Simulation summary

Compound	Symmetry	Functional	Electronic permittivity by r2SCAN
magnesium mercury zinc selenide (Mg2HgZnSe4)	I-42m, No. 121	r²SCAN	5.95